Compound	Case	Theory	Maximum C-Cr-O angle [degrees]
gaseous Cr(CO)5(OH2)	name: aquapentacarbonylchromium	ωB97X-D3(BJ)	178